First-principles data

We ran transition-state theory on ωB97M-V//r2SCAN+rVV10 on (cyclopentadienyl)tris(dimethylamido)hafnium adsorbed on a full inhibitor layer of 1-hexyne (bound by BuCCH + OH* → C6H9* + H2O; 5.0 per nm²), less one molecule per cell, on non-crystalline HfO2 with 6.7 surface OH groups per square nanometer (1.19 nm² surface unit cell) (remark: not checked against measurements; one patch of a glass that a learned potential made; with estimated vibrations) and found that its Arrhenius activation energy of molecular desorption (250 °C) is 0.95 eV, its log10 of the rate constant of molecular desorption in s⁻¹ (150 °C) is 7.7, its log10 of the rate constant of molecular desorption in s⁻¹ (250 °C) is 9.9 and its log10 of the rate constant of molecular desorption in s⁻¹ (350 °C) is 11.4.